Relaxed structures from a DFT study of Ni on Au's site at the 1/2⟨110⟩ edge dislocation in Au (Fm-3m)

They can include metastable forms and reference structures, such as a clean host or a free molecule. Learned potentials proposed many of the starting structures, and made any amorphous part.

The defect in the dipole's cell (Au743Ni), relaxed in PBEsol with the first 506 atoms held:
744
Lattice="45.2454 0 0 0.075 28.1256 2.5003 0 0 10.0012" pbc="T T T"
Au 8.725 1.284 0.74
Au 23.876 1.319 0.722
Au 11.742 1.388 0.701
Au 14.77 1.437 0.68
Au 17.816 1.442 0.676
Au 20.855 1.407 0.688
Au 36.059 7.801 0.727
Au 38.954 7.782 0.73
Au 41.85 7.791 0.73
Au 44.748 7.834 0.726
Au 2.397 7.917 0.72
Au 30.279 7.947 0.721
Au 33.164 7.853 0.723
Au 5.265 8.04 0.729
Au 27.429 8.082 0.746
Au 32.926 0.916 0.844
Au 29.917 1.037 0.81
Au 26.898 1.184 0.766
Au 8.085 8.195 0.786
Au 24.631 8.24 0.828
Au 35.927 0.839 0.863
Au 10.857 8.327 0.906
Au 21.872 8.342 0.965
Au 19.122 8.338 1.106
Au 13.607 8.359 1.054
Au 16.362 8.323 1.15
Au 13.216 3.692 1.431
Au 16.287 3.703 1.404
Au 19.368 3.695 1.414
Au 7.133 3.493 1.539
Au 25.469 3.533 1.517
Au 10.166 3.622 1.484
Au 22.427 3.647 1.46
Au 37.453 3.122 1.637
Au 40.42 3.116 1.639
Au 1.121 3.234 1.616
Au 34.482 3.171 1.627
Au 43.388 3.154 1.634
Au 31.498 3.261 1.604
Au 4.117 3.352 1.584
Au 28.494 3.389 1.567
Au 34.683 10.187 1.561
Au 37.539 10.153 1.553
Au 31.834 10.263 1.575
Au 29.002 10.393 1.602
Au 26.188 10.561 1.65
Au 31.97 17.425 1.588
Au 9.333 10.673 1.691
Au 23.378 10.706 1.72
Au 29.161 17.584 1.653
Au 26.344 17.747 1.695
Au 12.082 17.915 1.736
Au 14.941 17.947 1.742
Au 17.8 17.95 1.741
Au 20.657 17.926 1.733
Au 23.508 17.863 1.718
Au 12.148 10.764 1.77
Au 14.959 10.774 1.836
Au 17.758 10.766 1.849
Au 20.563 10.766 1.799
Au 14.734 5.961 2.128
Au 17.836 5.956 2.11
Au 11.62 5.932 2.216
Au 20.948 5.943 2.174
Au 27.104 5.74 2.337
Au 8.536 5.837 2.303
Au 24.056 5.868 2.272
Au 38.944 5.437 2.425
Au 33.065 5.519 2.405
Au 36.009 5.46 2.419
Au 41.877 5.451 2.424
Au 44.818 5.5 2.414
Au 2.53 5.586 2.391
Au 30.101 5.614 2.378
Au 5.511 5.705 2.356
Au 36.143 12.547 2.391
Au 33.307 12.6 2.413
Au 30.476 12.711 2.441
Au 33.491 19.775 2.359
Au 22.379 27.209 2.439
Au 13.37 27.258 2.431
Au 16.373 27.289 2.425
Au 19.377 27.273 2.427
Au 27.656 12.873 2.475
Au 24.837 13.035 2.514
Au 10.707 13.117 2.546
Au 30.725 19.9 2.486
Au 28.402 26.956 2.511
Au 25.385 27.099 2.469
Au 10.372 27.181 2.451
Au 22.01 13.134 2.558
Au 13.537 13.169 2.586
Au 16.361 13.175 2.608
Au 19.182 13.169 2.596
Au 27.915 20.058 2.553
Au 25.055 20.183 2.568
Au 13.479 20.298 2.568
Au 16.376 20.317 2.565
Au 19.271 20.307 2.564
Au 22.166 20.265 2.566
Au 34.444 26.711 2.595
Au 31.423 26.814 2.557
Au 10.233 1.343 3.22
Au 25.387 1.255 3.243
Au 13.253 1.419 3.188
Au 16.292 1.444 3.176
Au 19.338 1.43 3.18
Au 22.366 1.37 3.203
Au 34.611 7.822 3.225
Au 37.507 7.788 3.229
Au 40.402 7.783 3.231
Au 43.299 7.808 3.229
Au 0.952 7.87 3.223
Au 31.719 7.895 3.221
Au 3.836 7.973 3.221
Au 28.848 8.009 3.228
Au 6.682 8.115 3.25
Au 34.75 14.954 3.222
Au 31.423 0.972 3.329
Au 28.408 1.109 3.289
Au 7.216 1.216 3.263
Au 26.023 8.162 3.279
Au 9.475 8.27 3.34
Au 31.921 15.035 3.265
Au 29.1 15.185 3.305
Au 26.282 15.355 3.34
Au 37.429 0.818 3.367
Au 34.427 0.872 3.356
Au 23.248 8.304 3.393
Au 12.109 15.536 3.394
Au 20.619 15.545 3.396
Au 23.454 15.48 3.37
Au 14.947 15.566 3.411
Au 17.783 15.567 3.412
Au 26.699 22.46 3.42
Au 11.973 22.612 3.381
Au 20.78 22.63 3.375
Au 23.728 22.563 3.391
Au 14.911 22.654 3.371
Au 17.844 22.66 3.369
Au 12.233 8.358 3.48
Au 20.498 8.352 3.541
Au 32.772 22.21 3.542
Au 29.707 22.328 3.465
Au 14.983 8.34 3.616
Au 17.743 8.322 3.647
Au 14.748 3.701 3.913
Au 17.829 3.701 3.905
Au 20.9 3.68 3.934
Au 26.984 3.461 4.044
Au 8.648 3.562 4.013
Au 23.95 3.597 3.988
Au 11.689 3.666 3.956
Au 33.377 17.372 4.049
Au 35.969 3.141 4.133
Au 38.937 3.113 4.139
Au 41.903 3.13 4.138
Au 32.992 3.211 4.118
Au 44.876 3.189 4.128
Au 2.616 3.289 4.102
Au 29.999 3.321 4.088
Au 5.622 3.421 4.063
Au 38.968 10.148 4.053
Au 33.257 10.219 4.068
Au 36.11 10.166 4.057
Au 30.415 10.321 4.086
Au 27.593 10.475 4.123
Au 30.565 17.499 4.123
Au 7.929 10.596 4.157
Au 24.784 10.642 4.183
Au 10.74 10.73 4.23
Au 27.755 17.67 4.177
Au 24.928 17.812 4.209
Au 13.511 17.936 4.24
Au 19.228 17.942 4.238
Au 22.084 17.901 4.227
Au 16.371 17.952 4.243
Au 28.315 24.678 4.233
Au 25.305 24.813 4.193
Au 22.317 24.912 4.167
Au 13.409 24.956 4.161
Au 16.376 24.985 4.156
Au 19.343 24.97 4.157
Au 21.971 10.748 4.261
Au 13.555 10.776 4.307
Au 19.159 10.769 4.331
Au 34.391 24.435 4.345
Au 31.345 24.536 4.287
Au 16.359 10.767 4.351
Au 16.286 5.958 4.608
Au 19.389 5.955 4.633
Au 22.508 5.913 4.725
Au 13.179 5.955 4.667
Au 7.017 5.772 4.833
Au 25.588 5.808 4.809
Au 10.07 5.893 4.764
Au 37.477 5.444 4.924
Au 40.41 5.44 4.926
Au 1.049 5.539 4.904
Au 34.539 5.485 4.914
Au 43.346 5.471 4.921
Au 4.016 5.642 4.875
Au 31.586 5.562 4.893
Au 28.608 5.674 4.86
Au 31.89 12.647 4.927
Au 34.725 12.567 4.901
Au 32.112 19.827 4.929
Au 11.871 27.226 4.939
Au 20.878 27.247 4.931
Au 14.871 27.28 4.927
Au 17.875 27.287 4.926
Au 29.065 12.788 4.957
Au 26.247 12.959 4.994
Au 23.424 13.094 5.036
Au 29.327 19.981 5.028
Au 29.913 26.883 5.034
Au 26.892 27.03 4.989
Au 23.88 27.16 4.952
Au 12.122 13.151 5.067
Au 14.95 13.175 5.101
Au 17.771 13.173 5.106
Au 20.595 13.158 5.079
Au 26.49 20.126 5.065
Au 23.612 20.23 5.068
Au 14.928 20.312 5.066
Au 17.823 20.316 5.064
Au 20.719 20.291 5.065
Au 35.959 26.681 5.108
Au 32.934 26.756 5.078
Au 8.725 1.284 5.741
Au 23.876 1.319 5.722
Au 11.742 1.388 5.702
Au 14.77 1.437 5.68
Au 17.816 1.442 5.676
Au 20.855 1.407 5.689
Au 36.059 7.801 5.728
Au 38.954 7.782 5.73
Au 41.85 7.791 5.731
Au 44.748 7.834 5.727
Au 2.397 7.917 5.721
Au 30.279 7.947 5.722
Au 33.164 7.853 5.723
Au 5.265 8.04 5.729
Au 27.429 8.082 5.746
Au 33.335 14.985 5.743
Au 32.926 0.916 5.845
Au 29.917 1.037 5.81
Au 26.898 1.184 5.767
Au 8.085 8.195 5.787
Au 24.631 8.24 5.829
Au 30.51 15.104 5.785
Au 27.692 15.272 5.823
Au 35.927 0.839 5.863
Au 10.857 8.327 5.907
Au 24.869 15.425 5.856
Au 22.037 15.52 5.884
Au 13.528 15.556 5.904
Au 16.365 15.569 5.914
Au 19.2 15.56 5.907
Au 28.197 22.396 5.94
Au 25.21 22.516 5.904
Au 13.443 22.638 5.875
Au 19.311 22.649 5.871
Au 22.252 22.601 5.881
Au 16.378 22.661 5.87
Au 21.872 8.342 5.966
Au 31.232 22.263 5.999
Au 19.122 8.338 6.106
Au 13.607 8.359 6.054
Au 34.329 22.172 6.093
Au 16.362 8.323 6.15
Au 13.216 3.692 6.431
Au 16.287 3.703 6.404
Au 19.368 3.695 6.415
Au 7.133 3.493 6.54
Au 25.469 3.533 6.517
Au 10.166 3.622 6.485
Au 22.427 3.648 6.46
Au 37.453 3.122 6.637
Au 40.42 3.116 6.64
Au 1.121 3.234 6.617
Au 34.482 3.171 6.628
Au 43.388 3.154 6.635
Au 31.498 3.261 6.605
Au 4.117 3.352 6.585
Au 28.494 3.389 6.568
Au 34.683 10.187 6.562
Au 37.539 10.153 6.554
Au 31.834 10.263 6.576
Au 29.002 10.393 6.602
Au 26.188 10.561 6.65
Au 31.97 17.425 6.588
Au 9.333 10.673 6.692
Au 23.378 10.706 6.721
Au 29.161 17.584 6.653
Au 26.344 17.747 6.696
Au 12.082 17.915 6.737
Au 14.941 17.947 6.742
Au 17.8 17.95 6.742
Au 20.657 17.926 6.733
Au 23.508 17.863 6.719
Au 26.807 24.749 6.711
Au 11.923 24.926 6.667
Au 20.829 24.947 6.661
Au 23.809 24.867 6.678
Au 14.893 24.976 6.658
Au 17.859 24.983 6.656
Au 12.148 10.764 6.77
Au 14.959 10.774 6.837
Au 17.758 10.766 6.85
Au 20.563 10.766 6.8
Au 32.866 24.478 6.816
Au 29.828 24.605 6.759
Au 14.734 5.961 7.129
Au 17.836 5.956 7.11
Au 11.62 5.933 7.217
Au 20.948 5.943 7.175
Au 27.104 5.74 7.338
Au 8.536 5.837 7.304
Au 24.056 5.868 7.272
Au 38.944 5.437 7.426
Au 33.065 5.519 7.405
Au 36.009 5.46 7.42
Au 41.877 5.451 7.425
Au 44.818 5.5 7.414
Au 2.53 5.586 7.392
Au 30.101 5.614 7.378
Au 5.511 5.705 7.356
Au 36.143 12.547 7.391
Au 33.307 12.6 7.414
Au 30.476 12.711 7.442
Au 33.491 19.775 7.36
Au 22.379 27.209 7.44
Au 13.37 27.258 7.432
Au 16.373 27.289 7.426
Au 19.377 27.273 7.427
Au 27.656 12.873 7.475
Au 24.837 13.035 7.515
Au 10.707 13.117 7.547
Au 30.725 19.9 7.486
Au 28.402 26.956 7.511
Au 25.385 27.099 7.47
Au 10.372 27.181 7.452
Au 22.01 13.134 7.559
Au 13.537 13.169 7.587
Au 16.361 13.175 7.608
Au 19.182 13.169 7.597
Au 27.915 20.058 7.553
Au 25.055 20.183 7.569
Au 13.479 20.298 7.568
Au 16.376 20.317 7.565
Au 19.271 20.307 7.565
Au 22.166 20.265 7.567
Au 34.444 26.711 7.596
Au 31.423 26.814 7.557
Au 10.233 1.343 8.22
Au 25.387 1.255 8.244
Au 13.253 1.419 8.188
Au 16.292 1.444 8.177
Au 19.338 1.43 8.18
Au 22.366 1.37 8.203
Au 34.611 7.822 8.226
Au 37.507 7.788 8.23
Au 40.402 7.783 8.231
Au 43.299 7.808 8.229
Au 0.952 7.87 8.224
Au 31.719 7.895 8.221
Au 3.836 7.973 8.222
Au 28.848 8.009 8.229
Au 34.75 14.954 8.223
Au 31.423 0.972 8.329
Au 28.408 1.109 8.289
Au 7.216 1.216 8.263
Au 6.682 8.115 8.25
Au 26.023 8.162 8.279
Au 9.475 8.27 8.34
Au 31.921 15.035 8.265
Au 29.1 15.185 8.305
Au 26.282 15.355 8.34
Au 37.429 0.818 8.367
Au 34.427 0.872 8.356
Au 23.248 8.304 8.393
Au 12.109 15.536 8.395
Au 20.619 15.545 8.397
Au 23.454 15.48 8.37
Au 14.947 15.566 8.411
Au 17.783 15.567 8.413
Au 26.699 22.46 8.421
Au 11.973 22.612 8.381
Au 20.78 22.63 8.375
Au 23.728 22.563 8.391
Au 14.911 22.654 8.372
Au 17.844 22.66 8.37
Au 12.233 8.358 8.481
Au 20.498 8.352 8.541
Au 32.772 22.21 8.542
Au 29.707 22.328 8.466
Au 14.983 8.34 8.616
Au 17.743 8.322 8.647
Au 14.749 3.701 8.913
Au 17.829 3.701 8.905
Au 20.9 3.68 8.934
Au 26.984 3.461 9.044
Au 8.648 3.562 9.013
Au 23.95 3.597 8.989
Au 11.689 3.666 8.957
Au 35.969 3.141 9.134
Au 38.937 3.113 9.139
Au 41.903 3.13 9.139
Au 32.992 3.211 9.118
Au 44.876 3.189 9.128
Au 2.616 3.289 9.102
Au 29.999 3.321 9.088
Au 5.622 3.421 9.064
Au 38.968 10.148 9.053
Au 33.257 10.219 9.068
Au 36.11 10.166 9.057
Au 30.415 10.321 9.087
Au 27.593 10.475 9.123
Au 33.377 17.372 9.05
Au 30.565 17.499 9.123
Au 7.928 10.596 9.157
Au 24.784 10.642 9.183
Au 10.74 10.73 9.23
Au 27.755 17.67 9.177
Au 24.928 17.812 9.209
Au 13.511 17.936 9.24
Au 19.228 17.942 9.238
Au 22.084 17.901 9.227
Au 16.371 17.952 9.243
Au 28.315 24.678 9.234
Au 25.305 24.813 9.193
Au 22.317 24.912 9.168
Au 13.409 24.956 9.161
Au 16.376 24.985 9.156
Au 19.343 24.97 9.158
Au 21.971 10.748 9.261
Au 13.555 10.776 9.308
Au 19.159 10.769 9.332
Au 34.391 24.435 9.345
Au 31.345 24.536 9.287
Au 16.359 10.767 9.352
Au 16.286 5.958 9.609
Au 19.389 5.955 9.633
Au 22.508 5.913 9.726
Au 13.179 5.955 9.667
Au 7.017 5.772 9.833
Au 25.588 5.808 9.81
Au 10.07 5.893 9.765
Au 37.477 5.444 9.924
Au 40.41 5.44 9.926
Au 1.049 5.539 9.905
Au 34.539 5.485 9.914
Au 43.346 5.471 9.921
Au 4.016 5.642 9.875
Au 31.586 5.562 9.893
Au 28.608 5.674 9.86
Au 31.89 12.647 9.928
Au 34.725 12.567 9.902
Au 32.112 19.827 9.929
Au 11.871 27.226 9.94
Au 20.878 27.247 9.932
Au 14.871 27.28 9.928
Au 17.875 27.287 9.926
Au 29.065 12.788 9.958
Au 26.247 12.959 9.995
Au 23.424 13.094 10.037
Au 29.327 19.981 10.028
Au 29.913 26.883 10.034
Au 26.892 27.03 9.989
Au 23.88 27.16 9.953
Au 12.122 13.151 10.068
Au 14.95 13.175 10.101
Au 17.771 13.173 10.107
Au 20.595 13.158 10.08
Au 26.49 20.126 10.065
Au 23.612 20.23 10.069
Au 14.928 20.312 10.066
Au 17.823 20.316 10.065
Au 20.719 20.291 10.066
Au 35.959 26.681 10.109
Au 32.934 26.756 10.078
Au 33.335 14.985 10.744
Au 30.51 15.104 10.786
Au 27.692 15.272 10.824
Au 24.869 15.425 10.856
Au 22.037 15.52 10.884
Au 13.528 15.556 10.905
Au 16.365 15.569 10.915
Au 19.2 15.56 10.907
Au 28.197 22.396 10.941
Au 25.21 22.516 10.904
Au 13.443 22.638 10.875
Au 19.311 22.649 10.872
Au 22.252 22.601 10.882
Au 16.378 22.661 10.87
Au 31.232 22.263 10.999
Au 34.329 22.172 11.094
Au 26.807 24.749 11.712
Au 11.923 24.926 11.668
Au 20.829 24.947 11.661
Au 23.809 24.867 11.679
Au 14.893 24.976 11.658
Au 17.859 24.983 11.656
Au 32.866 24.478 11.817
Au 29.828 24.605 11.759
Au 2.691 0.999 0.824
Au 5.701 1.139 0.782
Au 38.934 0.81 0.868
Au 41.94 0.825 0.867
Au 44.938 0.888 0.857
Au 40.398 10.149 1.552
Au 0.866 10.239 1.568
Au 43.257 10.173 1.558
Au 3.704 10.353 1.587
Au 6.524 10.512 1.627
Au 0.769 17.44 1.551
Au 3.585 17.539 1.656
Au 6.393 17.713 1.707
Au 9.227 17.84 1.728
Au 39.019 19.781 2.131
Au 36.251 19.754 2.214
Au 41.791 19.758 2.178
Au 44.553 19.771 2.255
Au 38.979 12.531 2.379
Au 41.816 12.538 2.386
Au 44.654 12.582 2.406
Au 2.24 12.679 2.431
Au 5.064 12.825 2.465
Au 7.881 12.996 2.504
Au 2.017 19.834 2.472
Au 4.335 26.902 2.518
Au 7.361 27.058 2.484
Au 4.815 20.016 2.564
Au 7.679 20.152 2.58
Au 10.577 20.245 2.574
Au 37.479 26.664 2.616
Au 40.529 26.658 2.617
Au 43.57 26.685 2.608
Au 1.334 26.771 2.573
Au 37.577 14.93 3.191
Au 40.397 14.925 3.187
Au 43.224 14.939 3.216
Au 1.189 0.937 3.345
Au 4.196 1.069 3.306
Au 0.807 15.016 3.25
Au 3.631 15.14 3.304
Au 6.446 15.316 3.345
Au 40.438 0.811 3.369
Au 43.438 0.851 3.364
Au 9.272 15.455 3.373
Au 6.039 22.419 3.43
Au 9.016 22.532 3.401
Au 3.012 22.269 3.461
Au 35.89 22.148 3.641
Au 45.195 22.169 3.567
Au 38.991 22.143 3.686
Au 42.091 22.142 3.657
Au 38.997 17.335 3.938
Au 36.194 17.332 3.975
Au 41.796 17.324 3.964
Au 44.612 17.357 4.021
Au 41.828 10.156 4.055
Au 44.686 10.197 4.062
Au 2.288 10.287 4.076
Au 5.116 10.427 4.105
Au 2.177 17.456 4.117
Au 4.982 17.633 4.19
Au 7.806 17.783 4.222
Au 10.652 17.884 4.234
Au 4.417 24.628 4.232
Au 7.437 24.774 4.203
Au 10.432 24.885 4.177
Au 1.401 24.489 4.307
Au 37.457 24.402 4.386
Au 40.536 24.398 4.389
Au 43.61 24.408 4.366
Au 40.397 19.771 4.639
Au 43.154 19.738 4.731
Au 37.629 19.77 4.661
Au 34.872 19.751 4.787
Au 37.562 12.537 4.884
Au 40.397 12.531 4.881
Au 0.826 12.619 4.918
Au 43.235 12.55 4.897
Au 0.642 19.785 4.916
Au 3.653 12.745 4.95
Au 6.47 12.915 4.986
Au 9.291 13.066 5.026
Au 2.838 26.841 5.05
Au 5.851 26.986 5
Au 8.867 27.124 4.966
Au 3.404 19.944 5.056
Au 6.241 20.092 5.083
Au 9.125 20.204 5.08
Au 12.027 20.276 5.072
Au 39.003 26.656 5.12
Au 42.05 26.665 5.114
Au 45.073 26.719 5.097
Au 36.165 14.937 5.705
Au 38.988 14.926 5.687
Au 41.81 14.924 5.7
Au 44.64 14.96 5.734
Au 2.688 0.996 5.827
Au 5.704 1.142 5.786
Au 2.221 15.066 5.782
Au 5.036 15.236 5.828
Au 38.934 0.809 5.868
Au 41.94 0.824 5.868
Au 44.935 0.887 5.857
Au 7.856 15.395 5.861
Au 10.688 15.504 5.885
Au 4.543 22.36 5.944
Au 7.532 22.482 5.915
Au 10.497 22.577 5.89
Au 1.511 22.214 6.012
Au 43.658 22.128 6.124
Au 37.445 22.142 6.176
Au 40.539 22.137 6.177
Au 40.398 17.33 6.446
Au 34.787 17.342 6.511
Au 37.598 17.333 6.451
Au 43.204 17.319 6.49
Au 40.398 10.15 6.553
Au 0.866 10.237 6.57
Au 43.257 10.173 6.56
Au 3.704 10.353 6.59
Au 6.522 10.515 6.628
Au 0.774 17.387 6.572
Au 3.57 17.561 6.664
Au 6.385 17.718 6.711
Au 9.224 17.842 6.731
Au 5.935 24.711 6.72
Au 8.939 24.835 6.689
Au 45.132 24.413 6.849
Au 2.916 24.565 6.773
Au 35.922 24.411 6.87
Au 38.998 24.398 6.893
Au 42.078 24.391 6.874
Au 39.015 19.779 7.137
Au 41.778 19.748 7.185
Au 36.249 19.753 7.219
Au 44.517 19.713 7.348
Au 38.98 12.533 7.381
Au 41.817 12.542 7.389
Au 44.654 12.584 7.41
Au 2.239 12.683 7.437
Au 5.059 12.837 7.468
Au 7.879 12.998 7.505
Au 4.346 26.914 7.529
Au 7.363 27.06 7.484
Au 1.974 19.887 7.557
Au 4.799 20.03 7.578
Au 7.674 20.154 7.586
Au 10.575 20.246 7.576
Au 37.479 26.663 7.617
Au 40.532 26.655 7.618
Au 43.566 26.681 7.603
Au 1.326 26.765 7.578
Au 37.58 14.931 8.191
Au 40.404 14.932 8.191
Au 43.23 14.955 8.221
Au 1.188 0.936 8.343
Au 4.191 1.065 8.305
Au 0.807 15.027 8.264
Au 3.622 15.17 8.309
Au 6.443 15.322 8.345
Au 40.438 0.811 8.369
Au 43.439 0.85 8.366
Au 9.27 15.457 8.373
Au 6.043 22.426 8.433
Au 9.017 22.534 8.401
Au 3.041 22.305 8.476
Au 35.89 22.149 8.642
Au 45.224 22.067 8.595
Au 38.996 22.141 8.69
Au 42.085 22.132 8.65
Au 39.006 17.34 8.939
Au 36.197 17.333 8.975
Au 41.815 17.344 8.968
Au 41.828 10.158 9.056
Au 44.685 10.201 9.064
Au 2.287 10.291 9.077
Au 5.115 10.43 9.105
Au 44.626 17.399 9.051
Au 2.152 17.519 9.128
Au 4.969 17.646 9.19
Au 7.799 17.786 9.222
Au 10.65 17.884 9.234
Au 7.441 24.776 9.207
Au 10.433 24.885 9.178
Au 43.618 24.394 9.342
Au 1.378 24.455 9.309
Au 4.43 24.638 9.252
Au 37.458 24.402 9.386
Au 40.543 24.398 9.388
Au 40.428 19.776 9.648
Au 37.641 19.769 9.661
Au 34.875 19.75 9.787
Au 43.233 19.768 9.763
Au 37.562 12.537 9.884
Au 40.398 12.534 9.882
Au 0.826 12.629 9.921
Au 43.236 12.558 9.897
Au 3.652 12.756 9.949
Ni 0.641 19.739 9.913
Au 6.471 12.915 9.984
Au 9.292 13.066 10.025
Au 3.326 19.955 10.039
Au 2.825 26.825 10.049
Au 5.854 26.988 10.008
Au 8.869 27.125 9.968
Au 6.219 20.094 10.079
Au 9.121 20.203 10.08
Au 12.027 20.276 10.071
Au 39.006 26.655 10.118
Au 42.057 26.663 10.112
Au 45.069 26.716 10.092
Au 36.165 14.937 10.704
Au 38.988 14.928 10.685
Au 41.81 14.931 10.699
Au 44.64 14.979 10.736
Au 2.217 15.088 10.78
Au 5.039 15.231 10.824
Au 7.858 15.392 10.861
Au 10.689 15.504 10.884
Au 7.531 22.479 10.915
Au 10.496 22.576 10.89
Au 1.447 22.11 10.982
Au 4.533 22.345 10.954
Au 43.641 22.171 11.111
Au 37.444 22.142 11.174
Au 40.542 22.145 11.183
Au 37.599 17.334 11.449
Au 40.398 17.335 11.443
Au 34.788 17.343 11.51
Au 43.2 17.329 11.501
Au 5.93 24.703 11.724
Au 8.939 24.834 11.691
Au 45.144 24.432 11.833
Au 2.885 24.524 11.757
Au 35.922 24.411 11.87
Au 38.996 24.4 11.892
Au 42.078 24.407 11.88
